(001) facet of monoclinic HfO2 hydroxylated to 7.6 bridging OH sites per nm², band of the antisymmetric Mo-O stretch of O bonded to two Hf and Mo (mixed with the skeletal bend at Hf bonded to seven O; skeletal bend at Mo bonded to five O; the higher in wavenumber of 2 such; one mode per cell) at the reacting site after the step O-H* + O-MoO2Cl* → (O)2MoO2* + HCl (earlier: MoO2Cl2 binds at O-H and loses Cl as HCl), 1.1 nm² per periodic cell by r2SCAN+rVV10 (remark: the product may have lower forms; less sure, as it couples to atoms that were held) => share of the named motion in the band 38 %